GaFe8 (space group R-3), transition: Curie by r²SCAN linear response => TC^MFA (linear response) 2058 K, Weiss constant θ from linear-response Jij 2055 K, linear-response magnon bandwidth W 754 meV, spin-wave stiffness D from linear response 418 meV Å²
FeGe (space group C2/m), transition: Curie by r²SCAN linear response => TC^MFA (linear response) 1651 K, Weiss constant θ from linear-response Jij 1621 K, linear-response magnon bandwidth W 879 meV [measured: FeGe (CoSn type (B35), P6/mmm): Curie-Weiss temperature 220 K]